DFT results

compound	symmetry	functional	remark	result
K3OBr	P4/mbm, #127	r2SCAN+rVV10	-	mean Bader basin volume (K) 22.3 Å³; mean Bader basin volume (O) 21.0 Å³; mean Bader basin volume (Br) 48.6 Å³
RbOsH2Cl8	P-1, #2	r2SCAN+rVV10	-	distance to the next valence band of its spin 0.00 eV
HfTi2AlN	Cmcm, #63	r²SCAN	-	mean Bader charge (Hf) 0.98 e; mean Bader charge (Ti) 1.18 e; mean Bader charge (Al) -1.38 e; mean Bader charge (N) -1.95 e
FrMgCoF6	Imma, #74	r2SCAN+U shifted to the HSE06 gap	-	refractive index at 589 nm (along a) 1.55; refractive index at 589 nm (along b) 1.57; refractive index at 589 nm (along c) 1.57
Y3RuAl3Sn2	P-62m, #189	r²SCAN	-	states at the Fermi level per eV per atom of its element (Y 4d) 0.45; states at the Fermi level per eV per atom of its element (Ru 4d) 0.28; states at the Fermi level per eV per atom of its element (Al 3p) 0.15; states at the Fermi level per eV per atom of its element (Sn 5s) 0.003; states at the Fermi level per eV per atom of its element (Sn 5p) 0.15
Y5Si3	I4/mcm, #140	r²SCAN	-	net magnetic moment 0.09 μB/atom
K4BaGe3O9	C2, #5	HSE06	-	calculated band gap 5.13 eV
TlAgTe	Pnma, #62	r2SCAN+rVV10	-	gap slope with pressure -8.1 meV/GPa; calculated gap slope with log volume 0.36 eV; calculated least direct gap slope with log volume 0.92 eV; hydrostatic bulk modulus 43.9 GPa
Pd3RhO6	Cmmm, #65	r²SCAN	-	net magnetic moment 0.00 μB/atom
NaLiTeS3	P21/m, #11	r²SCAN	-	electrons per atom (filled shells, Te 5s) 1.9; band centre from the valence band top (filled shells, Te 5s) -11.10 eV; electrons per atom (filled shells, Te 5p) 3.0; electrons per atom (filled shells, S 3p) 4.9; band centre from the valence band top (filled shells, S 3p) -2.16 eV
Sr4Ca3Sn3N2	Cmmm, #65	r²SCAN	-	mean Bader basin volume (Sr) 20.5 Å³; mean Bader basin volume (Ca) 15.7 Å³; mean Bader basin volume (Sn) 51.2 Å³; mean Bader basin volume (N) 21.5 Å³
La3Mg2Pd4	C2/m, #12	r²SCAN	-	plasma frequency 3.09 eV; rms Fermi velocity 3.73 ×10⁵ m/s; resistivity times mean free path 21.1 ×10⁻¹⁶ Ω m²; lowest plasma frequency 2.84 eV; highest plasma frequency 3.36 eV; resistivity times mean free path along best axis 17.5 ×10⁻¹⁶ Ω m²
TlSrAcBr6	P-31c, #163	r2SCAN+rVV10	-	mean Bader basin volume (Tl) 33.9 Å³; mean Bader basin volume (Sr) 19.6 Å³; mean Bader basin volume (Ac) 25.7 Å³; mean Bader basin volume (Br) 45.1 Å³
Y2Rh12Sb7	P-3, #147	r²SCAN	-	mean Bader charge (Y) 1.80 e; mean Bader charge (Rh) -0.51 e; mean Bader charge (Sb) 0.36 e
BaDy2Se4	Pnma, #62	r2SCAN+rVV10	4f levels left out	energy above hull 0.0 meV/atom; density 6.47 g/cm³
Y3RhO	Cmcm, #63	r²SCAN	-	mean Bader charge (Y) 1.44 e; mean Bader charge (Rh) -2.67 e; mean Bader charge (O) -1.56 e
La3NiRu	Pmmn, #59	r²SCAN	-	net magnetic moment 0.11 μB/atom
HfZr3N	Cm, #8	r²SCAN	-	unscreened plasma energy of free electrons 1.42 eV; least unscreened plasma energy over polarisations 1.13 eV; lowest plasmon 15.89 eV; sunlight absorbed by an opaque piece 44 %; daylight through a 10 nm film 21 %; width of hyperbolic range 0.00 eV
SrMn6O11	Cmc21, #36	r2SCAN+U	-	mean Bader charge (Sr) 1.66 e; mean Bader charge (Mn) 1.88 e; mean Bader charge (O) -1.17 e
Mg4NF5	C2/m, #12	r²SCAN	-	electron mass (at 15° from c) 0.44 m_e; electron mass (along b) 0.48 m_e; electron mass (at 15° from the normal to the bc plane) 0.51 m_e
ScMgZrAg	P4mm, #99	r²SCAN	-	states at the Fermi level per eV per atom of its element (Sc 3d) 1.04; states at the Fermi level per eV per atom of its element (Zr 4d) 1.45; states at the Fermi level per eV per atom of its element (Ag 4d) 0.036
Li2NpS3	C2/m	r²SCAN	-	electron density of states mass 22 m_e; effective density of conduction states at 300 K 2.5e+21 per cm³; distance to the next conduction band of its spin 0.02 eV; hole mass 12 m_e; hole density of states mass 9.1 m_e; effective density of valence states at 300 K 6.9e+20 per cm³
RbYTe2	P63/mmc, #194	r2SCAN+rVV10 shifted to the HSE06 gap	-	calculated onset above band gap 0.90 eV; onset of direct absorption at 10 per μm 3.04 eV; direct absorption at 589 nm 0.00 per μm; efficiency of an ideal solar cell 0.5 μm thick by direct absorption 3.5 %
Ni3V2Se8	Pbam, #55	r²SCAN	-	calculated least direct gap 0.47 eV